Computed values

When hexagonal Ru2B3 [P63/mmc] (absolute temperature 600 K) is calculated with DFT (r2SCAN), the median mean free path of heat-carrying phonons is 50 nm, the median heat-carrier speed is 3.8 km/s and the median relaxation time of heat-carrying phonons is 13 ps. When rhombohedral GeAs [R3m] (absolute temperature 300 K) is calculated with r2SCAN+rVV10, the median mean free path of heat-carrying phonons is 150 nm, the median heat-carrier speed is 2.4 km/s and the median relaxation time of heat-carrying phonons is 54 ps. We ran DFT (r2SCAN) on orthorhombic K2ZnSi2O6 [C2221] (absolute temperature 300 K) and found that its median mean free path of heat-carrying phonons is 4.5 nm, its median heat-carrier speed is 2.2 km/s and its median relaxation time of heat-carrying phonons is 2.5 ps. When triclinic MgAl2Te3Se [P1] (absolute temperature 600 K) is calculated with r2SCAN+rVV10, the median mean free path of heat-carrying phonons is 42 nm, the median heat-carrier speed is 2.0 km/s and the median relaxation time of heat-carrying phonons is 20 ps. When Cs3Fe2S4 [Pnma] (at 300 K) is calculated with r2SCAN+rVV10, the median mean free path of heat-carrying phonons is 3.5 nm, the median heat-carrier speed is 1.4 km/s and the median relaxation time of heat-carrying phonons is 4.0 ps. We ran r2SCAN+rVV10 on Sr3Ga2Sb4 [C2/c] (at 300 K) and found that its median mean free path of heat-carrying phonons is 23 nm, its median heat-carrier speed is 1.8 km/s and its median relaxation time of heat-carrying phonons is 12 ps. When α-BaZn2As2 [Pnma] (absolute temperature 300 K) is calculated with DFT (r2SCAN), the median mean free path of heat-carrying phonons is 25 nm, the median heat-carrier speed is 2.0 km/s and the median relaxation time of heat-carrying phonons is 12 ps. We ran DFT (r2SCAN) on Cu4CoGe2S7 [C2] (at 300 K) and found that its median mean free path of heat-carrying phonons is 190 nm, its median heat-carrier speed is 3.0 km/s and its median relaxation time of heat-carrying phonons is 58 ps. When cubic K2ThTeO6 [Fm-3m] (absolute temperature 600 K) is calculated with DFT (r2SCAN), the median mean free path of heat-carrying phonons is 9.1 nm, the median heat-carrier speed is 3.0 km/s and the median relaxation time of heat-carrying phonons is 3.2 ps. When monoclinic PdNb2O6 [C2/c] (absolute temperature 300 K) is calculated with DFT (r2SCAN), the median mean free path of heat-carrying phonons is 34 nm, the median heat-carrier speed is 2.9 km/s and the median relaxation time of heat-carrying phonons is 10 ps. We ran r2SCAN+U on mcconnellite (CuCrO2) (absolute temperature 600 K) and found that its median mean free path of heat-carrying phonons is 35 nm, its median heat-carrier speed is 3.9 km/s and its median relaxation time of heat-carrying phonons is 8.0 ps. We ran r2SCAN+U on hexagonal Mg2Co3O8 [P63mc] (absolute temperature 600 K) and found that its median mean free path of heat-carrying phonons is 30 nm, its median heat-carrier speed is 4.2 km/s and its median relaxation time of heat-carrying phonons is 6.2 ps.